Compound & System & Functional & Remark & Result \\
\hline
gaseous Rh(EtCp) & name: (ethylcyclopentadienyl)rhodium & ωB97M-V//ωB97X-D3(BJ) & - & Rh 5s character of the excess-electron orbital in the relaxed anion 84 %; portion of the geometry-optimised anion's extra-electron orbital falling outside the shells occupied in the free atoms 12 %; RMS radius of the excess-electron orbital in the relaxed anion 2.5 Å \\
gaseous Rh(iPr-amd) & name: (N,N'-diisopropylacetamidinato)rhodium & ωB97M-V//ωB97X-D3(BJ) & a ground state's spin is unsure & Rh 5s character of the excess-electron orbital in the relaxed anion 71 %; N 2p character of the excess-electron orbital in the relaxed anion 5 %; portion of the geometry-optimised anion's extra-electron orbital falling outside the shells occupied in the free atoms 18 %; RMS radius of the excess-electron orbital in the relaxed anion 2.6 Å \\